Formula  Symmetry  Theory  Result
SrGa4  I4/mmm  DFT-r2SCAN  width of the photon-energy range with indefinite permittivity 0.21 eV; C* (CIE L*C*h) 2; lightness L* 81; color coordinate a* 1; color coordinate b* -2; minimum plasma energy over polarizations 2.92 eV
CdAu5  C2/m, No. 12  DFT-r2SCAN  width of the photon-energy range with indefinite permittivity 0.00 eV; C* (CIE L*C*h) 29; lightness L* 89; color coordinate a* 9; color coordinate b* 27; minimum plasma energy over polarizations 8.34 eV
Cu3Al5  F-43m  DFT-r2SCAN  width of the photon-energy range with indefinite permittivity 0.00 eV; minimum plasma energy over polarizations 6.95 eV; −Re(ε)/Im(ε) at a wavelength of 555 nm 0.00; polarization-dependent reflectance difference (555 nm) 0 points; plasma frequency anisotropy ω_p,mid/ω_p,max along the principal axes 1
PtLu2Si  Fm-3m, No. 225  DFT-r2SCAN  width of the photon-energy range with indefinite permittivity 0.00 eV; C* (CIE L*C*h) 8; lightness L* 72; color coordinate a* 7; color coordinate b* -3; minimum plasma energy over polarizations 5.28 eV
AuScGe  P63mc, No. 186  r²SCAN+rVV10  width of the photon-energy range with indefinite permittivity 0.00 eV; C* (CIE L*C*h) 3; lightness L* 78; color coordinate a* -1; color coordinate b* -3; total solar absorptance of a smooth, flat surface 49 %
Cr2B  Fddd  DFT-r2SCAN  width of the photon-energy range with indefinite permittivity 0.00 eV; C* (CIE L*C*h) 1; lightness L* 80; color coordinate a* 0.00; color coordinate b* 0.00; total solar absorptance of a smooth, flat surface 40 %
Li15Cu8Sn6  P-3  DFT-r2SCAN  width of the photon-energy range with indefinite permittivity 0.00 eV; C* (CIE L*C*h) 20; lightness L* 76; color coordinate a* -13; color coordinate b* 16; minimum plasma energy over polarizations 2.29 eV
TlRb2Po6  I4/mmm, No. 139  r²SCAN+rVV10  width of the photon-energy range with indefinite permittivity 3.03 eV; C* (CIE L*C*h) 6; lightness L* 86; color coordinate a* -2; color coordinate b* 6; minimum plasma energy over polarizations 0.44 eV